Calculated properties

Compound  Symmetry  System  Theory  Remark  Result
hydroxylated TiO2 (anatase) (001), 4.7 terminal OH/nm^2  -  reaction O-Ti(NMe2)3* → O-Ti(NMe2)(NMeCH2)* + HNMe2 (hydrogen transfer between ligands; following O-H* + Ti(NMe2)4 → O-Ti(NMe2)3* + HNMe2; the grafted Ti is bonded to one O of the surface), 1.28 nm² surface cell  transition-state theory on rev-vdW-DF2//r²SCAN+rVV10  not checked against measurements; the products lie above the transition state; the starting surface has a lower form  log₁₀ of the first-order rate constant for barrier crossing at 100 °C, in s⁻¹ -7.4; log₁₀ of the first-order rate constant for barrier crossing at 200 °C, in s⁻¹ -3.3; log₁₀ of the first-order rate constant for barrier crossing at 300 °C, in s⁻¹ -0.5; log₁₀ of the first-order rate constant for barrier crossing at 400 °C, in s⁻¹ 1.4
Al(C2H5)3 on Al-terminated D0₂₃-ZrAl3(110)  -  -  rev-vdW-DF2  this method missed its lab check; some starts fell apart, so it may be short-lived  adsorption energy (negative values indicate binding) -1.38 eV; reaction energy of formation from solid aluminum, gaseous CH4 and gaseous H2 3.03 eV
α-cristobalite SiO2(101) with 4.9 single silanols per nm²  -  band of the O-H stretch of weakly hydrogen-bonded OH bonded to Si (2 modes per cell) at the reacting site after the step Ta-O-H* + HfCl4 → Ta-O-HfCl3* + HCl (earlier: TaCl5 binds at O-H and loses Cl as HCl, then H2O replaces the grafted group's Cl with OH, releasing HCl (four times)), 1.6 nm² cell  r²SCAN+rVV10  such values missed their lab check in r2SCAN+rVV10; the product may have lower forms  lower end of the band's harmonic frequency range 3704 cm-1; ω_harm (highest mode of the band) 3735 cm-1; harmonic wavenumber for polarization perpendicular to the surface 3730 cm-1; IR frequency in the harmonic approximation, with the E-field along the surface 3717 cm-1
pristine W(110)  -  ordered monolayer of the phosphonic acid C11H26NO3P (R-PO(OH)2 → RPO3H* + ½ H2, R = 11-aminoundecyl), areal density 4.72 nm⁻², 1-molecule supercell  BEEF-vdW on rev-vdW-DF2 geometries  not checked against measurements  average reaction energy per adsorbate (uncoated surface and gas as reference, negative = favourable) -3.13 eV; WF of the uncoated surface 5.07 eV
gas-phase silylation Ti(N(CH3)2)2Cl2 + Si2H6 → Ti(N(CH3)2)(SiH3)Cl2 + SiH3N(CH3)2  -  -  ωB97X-D3(BJ)  -  S(TS) − S(separated reactants) at 298 K and 1 bar on the singlet spin surface -217.1 J/(mol K); ΔZPE‡ (singlet, relative to separated reactants) 12.5 kJ/mol
In(CH3)3 + CH3CH(CH3)OH → In(CH3CH(CH3)O)(CH3)2 + CH4 (protonolysis, gas phase)  -  -  transition-state theory with Eckart tunneling on ωB97M-V//ωB97X-D3(BJ)  this method missed its lab check on rates  log10 per-collision reaction probability (HPL, 100 °C) -10.2; log10 per-collision reaction probability (HPL, 200 °C) -9.5; log10 per-collision reaction probability (HPL, 300 °C) -8.9; log10 per-collision reaction probability (HPL, 400 °C) -8.5
Rh–CH3C(O)CHC(CH2)O bond cleavage in Rh(CH3C(O)CHC(CH2)O)(CO)2*, yielding Rh(CO)2* and CH3C(O)CHC(CH2)O*, on Rh(100)  -  -  optB88-vdW//rev-vdW-DF2  this method puts whole depositions too far uphill  surface reaction energy ΔE, each adsorbate in its own cell -0.14 eV
Si-Si oxidation in SiH(SiH3)F-SiH3 (Si cluster model) by aqueous H2O2 + NH3  -  extra explicit H2O: 3, etchant: 1 M and preassociated, oxidation: multistep  LC-ωPBE-D3(BJ)/SMD//B3LYP-D4  this method missed its lab check  relative Gibbs energy of the pre-reactive complex (25 °C, separated reactants as zero) 20.4 kJ/mol; ΔGIM relative to the sum of the isolated reactants (adduct intermediate, T = 25 °C) 5.6 kJ/mol; free energy of the second transition state (formation of the Si-O bond, cleavage of the Si-Si and O-O bonds and 2 hydrogen transfers) with respect to the isolated reactants at 25 °C 57.9 kJ/mol; relative free energy of the product complex (PC) at 25 °C, with the sum of the isolated reactants set to zero -511.2 kJ/mol
Ni2Al3  P-3m1  Pd migration by the vacancy mechanism, on Al's site, paired with a vacancy of Al, rich limits set by the pure elements or spontaneous vacancies, ignoring other compounds  PBEsol on r²SCAN geometries  the same calculation in r2SCAN missed its lab check; diffusion in real samples may be far faster  Ni-rich activation energy for diffusion via equilibrium vacancies 3.01 eV; Al-rich activation energy for diffusion via equilibrium vacancies 4.05 eV
non-crystalline In–Ga–Zn oxide with [In]:[Ga]:[Zn] = 4:1:1  -  O atom (bonded to 4 In; 2.74 Å from the defect) at interstitial H (charge -1; as H on metal; nearest metals Zn at 1.7 Å, In at 1.9 Å, In at 3.1 Å, Zn at 3.2 Å and In at 3.2 Å)  HSE06 on r²SCAN geometries  such values missed their lab check; a learned potential made the glass; usually not the lowest form at this charge; the sign means little, as η is near 1  C_Q (e²qQ/h) of ¹⁷O -2.22 MHz
non-crystalline In–Ga–Zn oxide with [In]:[Ga]:[Zn] = 1:1:2  -  O atom (bonded to 1 In, 1 Ga and 2 Zn; 2.84 Å from the defect) at an O vacancy with one H 2.1 Å away (charge -1; as H on metal; the missing O was bonded to 2 Ga and 1 Zn; the metals nearest to the vacant site are Ga at 1.4 Å, Ga at 1.4 Å, Zn at 2.1 Å, In at 3.1 Å and Zn at 3.1 Å)  r2SCAN  such values missed their lab check; a learned potential made the glass; metals trap two of the electrons, and in HSE06 such forms are almost never as stable as charge +1  C_Q (e²qQ/h) of ¹⁷O -3.08 MHz; electric field gradient asymmetry parameter 0.79
an O vacancy near the interface of SiO2 on the polar faces of Al0.25Ga0.75N  -  2.7 Å into the amorphous SiO2 from interface 2, the N face, (000-1), of Al0.25Ga0.75N against SiO2, at a site bonded to 2 Si  r2SCAN  one site in one model; one charge is only metastable; includes a wider rearrangement of the stack; not converged with the cell's size; the same calculation in HSE06 missed its lab check  energy of the +2/+1 transition level relative to the valence-band edge of Al0.25Ga0.75N 3.72 eV
non-crystalline In–Ga–Zn oxide with [In]:[Ga]:[Zn] = 5:1:6  -  O atom (bonded to 2 In and 2 Zn; 3.80 Å from the defect) at interstitial H (charge -1; as H on metal; nearest metals Zn at 1.6 Å, In at 2.0 Å, Zn at 2.4 Å, Zn at 2.6 Å and Zn at 3.2 Å)  LAK on r²SCAN geometries  such values missed their lab check; a learned potential made the glass; usually not the lowest form at this charge; includes a lasting rearrangement of the glass  C_Q (e²qQ/h) of ¹⁷O 2.38 MHz
bare CoSi2(111), ending in a Si-Co-Si trilayer  -  ordered monolayer of the amine C18H39N (R-NH2 → RNH2*, R = octadecyl), areal density 5.47 nm⁻², 2-molecule supercell  rev-vdW-DF2  this kind of calculation missed its lab check; such tilts were far too large; not every molecule is bonded to the surface  avg. tail tilt vs. surface normal 0.5 °
monoclinic ZrO2  #14  pair made of H in an interstitial position and a Nb atom occupying a Zr lattice site (H_i–Nb_Zr), charge +1, spin 1/2, about C1 symmetry, nucleus: O with 1 H at 1.93 Å, 1 Nb at 2.05 Å and 2 Zr at 2.10 to 2.16 Å, 2.05 Å from the atom with the most spin  r²SCAN on HSE06 geometries  -  ¹⁷O quadrupolar coupling constant CQ -1.53 MHz; site spin magnetisation (Voronoi-cell integration) 0.031 electrons
amorphous In-Ga oxide (In:Ga = 1:2)  -  Ga atom (bonded to 4 O; to 5 O without the defect; 3.50 Å from the defect) at an O vacancy (charge +2; the missing O was bonded to 2 In and 1 Ga; nearest metals In at 2.2 Å, In at 2.3 Å, Ga at 2.8 Å, Ga at 3.3 Å and Ga at 3.5 Å)  LAK on r²SCAN geometries  such values missed their lab check; a learned potential made the glass; includes a lasting rearrangement of the glass  nuclear quadrupole coupling constant C_Q of ⁷¹Ga 23.3 MHz
non-crystalline In–Ga–Zn oxide with [In]:[Ga]:[Zn] = 2:1:2  -  O atom (bonded to 2 In, 1 Ga and 1 Zn; 3.48 Å from the defect) at an O vacancy holding one H (charge -1; as H on metal; the missing O was bonded to 3 In and 1 Zn; nearest metals In at 1.8 Å, In at 2.2 Å, Zn at 2.2 Å, In at 2.3 Å and Zn at 3.7 Å)  LAK on r²SCAN geometries  such values missed their lab check; a learned potential made the glass; it may ionize in a larger cell; metals trap two of the electrons, and in HSE06 such forms are almost never as stable as charge +1  C_Q (e²qQ/h) of ¹⁷O -3.50 MHz
pristine Au(111)  -  ordered monolayer of the sulfonic acid C4H10O3S (R-SO3H → RSO3* + ½ H2, R = butyl), areal density 3.92 nm⁻², 2-molecule supercell  rev-vdW-DF2  without the herringbone reconstruction  N_gauche in the tails 0 per cell; mean number of surface anchoring bonds 2 per molecule; average length of the bonds between the molecule's oxygen and surface gold 2.33 Å
bare Ir(111)  -  band of the antisymmetric N-C stretch of CH3 bonded to N (mixed with the rock of CH3 bonded to N; the higher in wavenumber of 2 such; one mode per cell) at the reacting site after the step SiMe3* → SiMe2* + Me* (earlier: SiMe3(NMe2) dissociates at its bond to NMe2), 1.0 nm² cell  PBEsol  the product may have lower forms  mean length of the bonds involved in the stretch 1.463 Å
(10-10) surface of AlN, capped with one F per top-layer Al and one H per top-layer N, after removal of 3.2 N per nm² with 3 F put in place of each  -  reaction N(surface) + 3 HF(g) → 3 F(surface) + NH3(g), 0.93 nm² surface cell  rev-vdW-DF2//r²SCAN+rVV10  not checked against measurements; a rebuilt layer, which a real surface needn't reach  mean reaction energy between zero coverage and this coverage -2.84 eV; average ΔE of reaction over the coverage range from 2.2 per nm² to the present coverage -3.16 eV
gaseous Ti(NH3)  -  name: amminetitanium  G0W0@ωB97X-D3(BJ)//ωB97X-D3(BJ)  not checked against measurements  binding energy of occupied level 1 counted down from the HOMO, degenerate levels counted once 5.1 eV; binding energy of occupied level 2 counted down from the HOMO, degenerate levels counted once 5.7 eV; binding energy of occupied level 3 counted down from the HOMO, degenerate levels counted once 7.2 eV; binding energy of occupied level 4 counted down from the HOMO, degenerate levels counted once 13.5 eV; binding energy of occupied level 5 counted down from the HOMO, degenerate levels counted once 18.2 eV; binding energy of occupied level 6 counted down from the HOMO, degenerate levels counted once 29.2 eV
oxygen dangling bond (two hafnium neighbors) with added hydrogen close to the interface of amorphous HfO2 on single-layer MoS2  -  within non-crystalline HfO2, 1.5 Å from interface no. 2  r²SCAN+rVV10  one site in one model; a lower structure may be missing; not checked against measurements  binding energy with respect to atomic H (positive = exothermic binding), q = 0 → 0 4.94 eV; energy released on binding a free H atom, Fermi level at the valence band maximum of monolayer MoS2 4.94 eV; Eb relative to an isolated H atom (positive if bound), EF at midgap of monolayer MoS2 4.29 eV; binding energy (positive if bound) relative to a free H atom, Fermi level at the CBM of monolayer MoS2 3.43 eV
gaseous MoCl2I  -  name: dichloroiodomolybdenum  binary-encounter-Bethe (BEB) theory on G0W0 levels//ωB97X-D3(BJ)  not checked against measurements  ⟨σ_ion v⟩ for Maxwellian electrons at kT_e = 2 eV 6.3e-16 m³/s; ⟨σ_ion v⟩ for Maxwellian electrons at kT_e = 3 eV 4.9e-15 m³/s; ⟨σ_ion v⟩ for Maxwellian electrons at kT_e = 5 eV 3e-14 m³/s; ⟨σ_ion v⟩ for Maxwellian electrons at kT_e = 10 eV 1.4e-13 m³/s
a single Co adatom on Cu(100) with Zn in a quarter of its top layer  -  -  transition-state theory on RPBE with r²SCAN+rVV10's prefactor  not checked against measurements; the added element's arrangement is assumed  adatom hop rate per path along the easy diffusion direction at 25 °C 190 s⁻¹; adatom hop rate per path along the easy diffusion direction at 100 °C 22000 s⁻¹; adatom hop rate per path along the easy diffusion direction at 250 °C 5e+06 s⁻¹; adatom hop rate per path along the easy diffusion direction at 400 °C 1e+08 s⁻¹